First-principles data

With r2SCAN+rVV10, we obtain for dashkovaite (magnesium formate dihydrate) a rms displacement along one axis at 0 K (Mg) of 0.056 Å, a rms displacement along one axis at 0 K (H) of 0.143 Å, a rms displacement along one axis at 0 K (C) of 0.067 Å and a rms displacement along one axis at 0 K (O) of 0.072 Å. Calculations on CaZnCoF₆ (P3̄1c, #163) with r2SCAN+U yield a rms displacement along one axis at 0 K (Ca) of 0.048 Å, a rms displacement along one axis at 0 K (Zn) of 0.044 Å, a rms displacement along one axis at 0 K (Co) of 0.044 Å and a rms displacement along one axis at 0 K (F) of 0.065 Å.